Calculated properties

Q: What does LAK on r2SCAN geometries give for an O atom (neighbours In at 2.08 Å (which has 5 O), In at 2.09 Å (5 O), In at 2.18 Å (6 O); 2.96 Å from the defect) at an O vacancy (charge +1; the missing O was bonded to 3 In and 1 Ga; nearest metals Ga at 1.8 Å, In at 2.4 Å, In at 2.4 Å, In at 2.5 Å and Ga at 3.6 Å) in amorphous In-Ga-Zn-O (In:Ga:Zn = 2:1:2) (remark: not checked against measurements; a learned potential made the glass; this form is never the stable one in HSE06)?
A: The isotropic hyperfine interaction constant of the ¹⁷O nucleus is -43.2 MHz, the smallest-magnitude principal value of the ¹⁷O hyperfine tensor is -35.0 MHz, the ¹⁷O HFC tensor principal value of intermediate magnitude is -35.2 MHz and the largest-magnitude ¹⁷O A-tensor principal component is -59.5 MHz.

Q: What does r²SCAN give for an O atom (neighbours Ga at 1.88 Å (which has 4 O), Ga at 1.92 Å (3 O), Ga at 1.92 Å (5 O); 2.74 Å from the defect) at an O vacancy (charge +1; the missing O was bonded to 2 Ga and 1 Zn; nearest metals Ga at 1.6 Å, Zn at 2.0 Å, Ga at 2.5 Å, Ga at 2.8 Å and Ga at 3.2 Å) in amorphous Ga-Zn oxide (Ga:Zn = 5:1) (remark: not checked against measurements; a learned potential made the glass; this form is never the stable one in HSE06)?
A: The isotropic hyperfine interaction constant of the ¹⁷O nucleus is -76.3 MHz, the smallest-magnitude principal value of the ¹⁷O hyperfine tensor is -65.5 MHz, the ¹⁷O HFC tensor principal value of intermediate magnitude is -65.9 MHz and the largest-magnitude ¹⁷O A-tensor principal component is -97.5 MHz.

Task: estimate the LAK on r2SCAN geometries result for an O atom (neighbours Ga at 1.85 Å (which has 4 O), In at 2.18 Å (6 O), In at 2.26 Å (6 O), In at 2.64 Å (4 O); 2.97 Å from the defect) at an O vacancy (charge +1; the missing O was bonded to 2 In and 1 Ga; nearest metals In at 1.9 Å, In at 2.0 Å, Ga at 2.6 Å, Ga at 2.7 Å and In at 3.5 Å) in amorphous InGaZnO4 (remark: not checked against measurements; a learned potential made the glass).
Answer: isotropic hyperfine interaction constant of the ¹⁷O nucleus -39.4 MHz, smallest-magnitude principal value of the ¹⁷O hyperfine tensor -32.1 MHz, ¹⁷O HFC tensor principal value of intermediate magnitude -32.4 MHz and largest-magnitude ¹⁷O A-tensor principal component -53.6 MHz

Q: What does HSE06 on r2SCAN geometries give for an O atom (neighbours Zn at 1.93 Å (which has 4 O), Zn at 2.01 Å (4 O), In at 2.19 Å (6 O), In at 2.34 Å (6 O); 2.45 Å from the defect) at interstitial H (charge 0; as H on metal; nearest metals Zn at 1.7 Å, Zn at 2.4 Å, In at 2.8 Å, In at 3.1 Å and Zn at 3.2 Å) in a-InZnO (In:Zn = 2:1) (remark: a learned potential made the glass; the structure isn't a minimum in HSE06; this form is never the stable one in HSE06)?
A: The isotropic hyperfine interaction constant of the ¹⁷O nucleus is -35.7 MHz, the smallest-magnitude principal value of the ¹⁷O hyperfine tensor is -22.5 MHz, the ¹⁷O HFC tensor principal value of intermediate magnitude is -22.8 MHz and the largest-magnitude ¹⁷O A-tensor principal component is -61.7 MHz.

Q: What does LAK on r2SCAN geometries give for an O atom (neighbours Zn at 1.93 Å (which has 4 O), Zn at 2.05 Å (4 O), In at 2.16 Å (6 O), In at 2.23 Å (6 O); 5.12 Å from the defect) at interstitial H (charge 0; as H on metal; nearest metals Zn at 1.7 Å, Zn at 1.7 Å, In at 2.8 Å, Zn at 3.0 Å and In at 3.0 Å) in a-InZnO (In:Zn = 1:5) (remark: a learned potential made the glass; the structure isn't a minimum in HSE06; this form is never the stable one in HSE06)?
A: The isotropic hyperfine interaction constant of the ¹⁷O nucleus is -15.2 MHz, the smallest-magnitude principal value of the ¹⁷O hyperfine tensor is -2.0 MHz, the ¹⁷O HFC tensor principal value of intermediate magnitude is -2.3 MHz and the largest-magnitude ¹⁷O A-tensor principal component is -41.4 MHz.

Task: estimate the HSE06 on r2SCAN geometries result for an O atom (neighbours Ga at 1.90 Å (which has 4 O), Ga at 1.90 Å (4 O), Ga at 1.92 Å (3 O); 2.55 Å from the defect) at an O vacancy (charge +1; the missing O was bonded to 1 In, 1 Ga and 1 Zn; nearest metals Ga at 1.9 Å, Zn at 2.3 Å, In at 2.5 Å, Ga at 3.2 Å and Zn at 3.2 Å) in amorphous In-Ga-Zn-O (In:Ga:Zn = 1:2:1) (remark: not checked against measurements; a learned potential made the glass; this form is never the stable one in HSE06).
Answer: isotropic hyperfine interaction constant of the ¹⁷O nucleus -106 MHz, smallest-magnitude principal value of the ¹⁷O hyperfine tensor -96.0 MHz, ¹⁷O HFC tensor principal value of intermediate magnitude -96.0 MHz and largest-magnitude ¹⁷O A-tensor principal component -125 MHz

Q: What does r²SCAN give for an O atom (neighbours Ga at 1.86 Å (which has 3 O), In at 2.09 Å (6 O), In at 2.29 Å (5 O), In at 2.37 Å (6 O); 2.78 Å from the defect) at an O vacancy (charge +1; the missing O was bonded to 1 In and 2 Ga; nearest metals Ga at 1.8 Å, Ga at 2.1 Å, In at 2.3 Å, In at 3.1 Å and In at 3.5 Å) in amorphous In-Ga oxide (In:Ga = 2:1) (remark: not checked against measurements; a learned potential made the glass; it may ionize in a larger cell; this form is never the stable one in HSE06)?
A: The isotropic hyperfine interaction constant of the ¹⁷O nucleus is -48.2 MHz, the smallest-magnitude principal value of the ¹⁷O hyperfine tensor is -36.9 MHz, the ¹⁷O HFC tensor principal value of intermediate magnitude is -37.2 MHz and the largest-magnitude ¹⁷O A-tensor principal component is -70.4 MHz.

Task: estimate the LAK on r2SCAN geometries result for an O atom (neighbours Zn at 1.94 Å (which has 4 O), Zn at 2.05 Å (4 O), Zn at 2.07 Å (4 O), In at 2.30 Å (5 O); 2.68 Å from the defect) at an O vacancy (charge +1; the missing O was bonded to 2 In and 2 Zn; nearest metals Zn at 1.8 Å, Zn at 2.3 Å, In at 2.4 Å, In at 2.6 Å and Zn at 2.8 Å) in amorphous In-Zn oxide (In:Zn = 1:3) (remark: not checked against measurements; a learned potential made the glass; it may ionize in a larger cell; this form is never the stable one in HSE06).
Answer: isotropic hyperfine interaction constant of the ¹⁷O nucleus -73.3 MHz, smallest-magnitude principal value of the ¹⁷O hyperfine tensor -67.3 MHz, ¹⁷O HFC tensor principal value of intermediate magnitude -67.6 MHz and largest-magnitude ¹⁷O A-tensor principal component -85.0 MHz

Task: estimate the HSE06 on r2SCAN geometries result for an O atom (neighbours Zn at 1.95 Å (which has 4 O), Zn at 2.06 Å (4 O), In at 2.19 Å (5 O), In at 2.23 Å (6 O); 2.4 Å from the defect) at interstitial H (charge 0; as H on metal; nearest metals Zn at 1.8 Å, In at 2.3 Å, In at 2.8 Å, Zn at 3.0 Å and Ga at 3.1 Å) in amorphous In-Ga-Zn-O (In:Ga:Zn = 3:1:2) (remark: a learned potential made the glass; the structure isn't a minimum in HSE06; this form is never the stable one in HSE06).
Answer: isotropic hyperfine interaction constant of the ¹⁷O nucleus -42.9 MHz, smallest-magnitude principal value of the ¹⁷O hyperfine tensor -29.1 MHz, ¹⁷O HFC tensor principal value of intermediate magnitude -29.7 MHz and largest-magnitude ¹⁷O A-tensor principal component -69.9 MHz

Task: estimate the HSE06 on r2SCAN geometries result for an O atom (neighbours Ga at 1.88 Å (which has 5 O), In at 2.09 Å (4 O), In at 2.11 Å (6 O); 3.06 Å from the defect) at an O vacancy (charge +1; the missing O was bonded to 3 In and 1 Zn; nearest metals In at 2.2 Å, In at 2.3 Å, Zn at 2.6 Å, In at 2.6 Å and Ga at 3.3 Å) in amorphous In-Ga-Zn oxide (In:Ga:Zn = 4:1:1) (remark: not checked against measurements; a learned potential made the glass; it may ionize in a larger cell; this form is never the stable one in HSE06).
Answer: isotropic hyperfine interaction constant of the ¹⁷O nucleus -54.4 MHz, smallest-magnitude principal value of the ¹⁷O hyperfine tensor -46.8 MHz, ¹⁷O HFC tensor principal value of intermediate magnitude -47.2 MHz and largest-magnitude ¹⁷O A-tensor principal component -69.1 MHz

Task: estimate the HSE06 on r2SCAN geometries result for an O atom (neighbours Ga at 2.01 Å (which has 4 O), In at 2.14 Å (6 O), In at 2.23 Å (5 O), In at 2.35 Å (6 O); 2.87 Å from the defect) at an O vacancy (charge +1; the missing O was bonded to 1 In, 1 Ga and 1 Zn; nearest metals Ga at 1.8 Å, In at 2.3 Å, Zn at 2.6 Å, Ga at 3.4 Å and Zn at 3.5 Å) in amorphous In-Ga-Zn-O (In:Ga:Zn = 2:1:1) (remark: not checked against measurements; a learned potential made the glass; it may ionize in a larger cell; this form is never the stable one in HSE06).
Answer: isotropic hyperfine interaction constant of the ¹⁷O nucleus -61.3 MHz, smallest-magnitude principal value of the ¹⁷O hyperfine tensor -53.8 MHz, ¹⁷O HFC tensor principal value of intermediate magnitude -54.3 MHz and largest-magnitude ¹⁷O A-tensor principal component -75.8 MHz

Q: What does HSE06 on r2SCAN geometries give for an O atom (neighbours Zn at 1.98 Å (which has 4 O), Zn at 2.01 Å (4 O), Zn at 2.12 Å (4 O), In at 2.25 Å (5 O); 2.31 Å from the defect) at interstitial H (charge 0; as H on metal; nearest metals Zn at 1.8 Å, Zn at 2.4 Å, Zn at 2.4 Å, Zn at 2.7 Å and Zn at 3.1 Å) in amorphous In-Ga-Zn-O (In:Ga:Zn = 1:1:2) (remark: a learned potential made the glass; this form is never the stable one in HSE06)?
A: The isotropic hyperfine interaction constant of the ¹⁷O nucleus is -46.0 MHz, the smallest-magnitude principal value of the ¹⁷O hyperfine tensor is -22.0 MHz, the ¹⁷O HFC tensor principal value of intermediate magnitude is -22.0 MHz and the largest-magnitude ¹⁷O A-tensor principal component is -93.0 MHz.

Task: estimate the LAK on r2SCAN geometries result for an O atom (neighbours Ga at 1.81 Å (which has 3 O), Ga at 1.86 Å (4 O), In at 2.23 Å (6 O); 3.09 Å from the defect) at an O vacancy (charge +1; the missing O was bonded to 2 In and 2 Ga; nearest metals Ga at 1.9 Å, In at 2.0 Å, In at 2.6 Å, Ga at 2.7 Å and Zn at 3.0 Å) in amorphous In-Ga-Zn oxide (In:Ga:Zn = 2:3:1) (remark: not checked against measurements; a learned potential made the glass; this form is never the stable one in HSE06).
Answer: isotropic hyperfine interaction constant of the ¹⁷O nucleus -58.0 MHz, smallest-magnitude principal value of the ¹⁷O hyperfine tensor -41.7 MHz, ¹⁷O HFC tensor principal value of intermediate magnitude -42.1 MHz and largest-magnitude ¹⁷O A-tensor principal component -90.2 MHz

Q: What does LAK on r2SCAN geometries give for an O atom (neighbours Zn at 1.95 Å (which has 4 O), Zn at 1.97 Å (5 O), Zn at 1.98 Å (4 O); H at 2.20 Å; 2.2 Å from the defect) with the most spin in its sphere at interstitial H (charge 0; as H on metal; nearest metals Zn at 1.6 Å, Zn at 1.7 Å, Ga at 2.6 Å, Zn at 2.7 Å and Zn at 2.9 Å) in amorphous Ga-Zn oxide (Ga:Zn = 1:2) (remark: a learned potential made the glass; the structure isn't a minimum in HSE06; this form is never the stable one in HSE06)?
A: The isotropic hyperfine interaction constant of the ¹⁷O nucleus is -49.0 MHz, the smallest-magnitude principal value of the ¹⁷O hyperfine tensor is -16.0 MHz, the ¹⁷O HFC tensor principal value of intermediate magnitude is -16.0 MHz and the largest-magnitude ¹⁷O A-tensor principal component is -113 MHz.

Task: estimate the LAK on r2SCAN geometries result for an O atom (neighbours Zn at 1.92 Å (which has 4 O), In at 2.06 Å (4 O), In at 2.16 Å (6 O), Zn at 2.22 Å (5 O); 2.39 Å from the defect) at interstitial H (charge 0; as H on metal; nearest metals Zn at 1.7 Å, In at 2.0 Å, Zn at 2.3 Å, In at 2.8 Å and In at 2.9 Å) in amorphous In-Zn oxide (In:Zn = 1:2) (remark: a learned potential made the glass; the structure isn't a minimum in HSE06; this form is never the stable one in HSE06).
Answer: isotropic hyperfine interaction constant of the ¹⁷O nucleus -25.6 MHz, smallest-magnitude principal value of the ¹⁷O hyperfine tensor -7.2 MHz, ¹⁷O HFC tensor principal value of intermediate magnitude -7.3 MHz and largest-magnitude ¹⁷O A-tensor principal component -62.2 MHz

Task: estimate the r²SCAN result for an O atom (neighbours Ga at 1.84 Å (which has 4 O), In at 2.06 Å (4 O), In at 2.27 Å (6 O); H at 2.05 Å; 2.05 Å from the defect) at interstitial H (charge 0; as H on metal; nearest metals In at 1.9 Å, Ga at 2.3 Å, In at 2.5 Å, Ga at 2.9 Å and In at 3.1 Å) in amorphous In-Ga oxide (In:Ga = 1:1) (remark: a learned potential made the glass; the structure isn't a minimum in HSE06; this form is never the stable one in HSE06).
Answer: isotropic hyperfine interaction constant of the ¹⁷O nucleus -33.9 MHz, smallest-magnitude principal value of the ¹⁷O hyperfine tensor -8.0 MHz, ¹⁷O HFC tensor principal value of intermediate magnitude -9.0 MHz and largest-magnitude ¹⁷O A-tensor principal component -84.7 MHz